As1 Li1 Sr1 [Pnma, No. 62] was studied in HSE06 + spin-orbit coupling, where its undoped conductivity over relaxation time (a, 900 K) equals 0.00016 ×10¹⁸ per Ω m s, its undoped conductivity over relaxation time (b, 900 K) equals 0.00025 ×10¹⁸ per Ω m s and its undoped conductivity over relaxation time (c, 900 K) equals 0.00015 ×10¹⁸ per Ω m s.